Q: What does CCSD(T)//ωB97X-D3(BJ) give for the electron-induced loss of a singly charged sulfur cation from gas-phase PtS2 leaving neutral PtS and 2 free electrons (remark: not checked against measurements)?
A: The thermodynamic threshold (T = 0 K) is 13.71 eV.

Q: What does r²SCAN with HSE06 band edges + a hydrogenic model with r²SCAN's band mass give for the point defect K_i in O4SnZn2 [P4122] (best-case growth conditions for incorporation, μ_K = -1.5 eV with the elemental standard state as zero) (remark: a lower state may be missing; not checked against measurements)?
A: The defect formation energy of the 0 charge state for EF at the valence band edge is 4.04 eV.

Q: What does collision-limit rate theory on PW6B95-D3(BJ)//ωB97X-D3(BJ) give for the gas-phase ligand exchange RhCl(CO)2 + SiH3N(CH3)2 → Rh(N(CH3)2)(CO)2 + SiH3Cl (remark: not checked against measurements; no saddle was found, and the real rate may be far lower; the pair may be trapped as a complex)?
A: The decadic logarithm of an upper limit on the reaction rate constant in cm³ per molecule per second at 100 °C in the high-pressure limit is -14.2, the decadic logarithm of an upper limit on the reaction rate constant in cm³ per molecule per second at 200 °C in the high-pressure limit is -13.4, the decadic logarithm of an upper limit on the reaction rate constant in cm³ per molecule per second at 300 °C in the high-pressure limit is -12.9 and the decadic logarithm of an upper limit on the reaction rate constant in cm³ per molecule per second at 400 °C in the high-pressure limit is -12.5.

Q: What does LC-ωPBE-D3(BJ)/SMD//B3LYP-D4 give for OH⁻-induced Si–Si cleavage of Si(OH)3-SiH3 in water (cluster model for Si) (no further explicit waters, etchant at 1 mol/L, associative path) (remark: this method missed its lab check; the change with temperature is unreliable; with so few waters the separated reactants lie too high, so the etchant seems too reactive)?
A: The log₁₀(k_TST/s⁻¹) per bond (80 °C, [etchant] = 1 M) is 4.4.

Q: What does r²SCAN+rVV10 give for the reaction Ru(dmbd)(CO)3 → Ru(dmbd)(CO)2* + CO (Ru(dmbd)(CO)3 = tricarbonyl(2,3-dimethylbutadiene)ruthenium) on OH- and NH-terminated β-Si3N4(0001) (6.0 OH/nm², 6.0 NH/nm²) (supercell area of 1.50 nm²) (remark: the slab has a lower form)?
A: The Bader charge of the reacting O atom at the transition state is -1.48 e, the Bader charge of the reacting Ru atom at the transition state is 0.85 e and the Bader charge of the reacting C atom at the transition state is 1.11 e.

Task: estimate the r²SCAN+rVV10 result for the tetragonal P42/nmc phase of Hf0.5Zr0.5O2 with 4.69% of the O sublattice left vacant without charge compensation (stress-free, Hf16Zr16O61 SQS supercell, one configuration) (remark: not checked against measurements).
Answer: orientationally averaged ε∞ 5.62

Task: estimate the rev-vdW-DF2 result for the reaction Ru(PhEt)(chd)* → Ru(PhEt)* + chd* on Ru(0001) precovered with 5.0 O per nm² (1.59 nm² cell, PhEt: ethylbenzene, chd: 1,3-cyclohexadiene) (remark: this method missed its lab check on clean surfaces' barriers; the clean surface's value is doubtful; DFT didn't follow the whole path; it binds differently on the clean surface).
Answer: ETS(covered) − ETS(clean), both relative to the gas phase 2.22 eV

Task: estimate the DFT (PBEsol) result for polar orthorhombic (Pca21) ZrO2 with Ti on 6.25% of the cation sites ((001) film at +3% biaxial strain, one quasi-random Zr30Ti2O64 cell, uniform polarization reversal with the polar and spacer layers swapping roles) (remark: not checked against measurements).
Answer: ΔE(reversed − initial), same dopant site occupancy 0.0 meV per formula unit and ferroelectric polarization Ps along c, half of the total reversal 2P_s 36.5 μC/cm2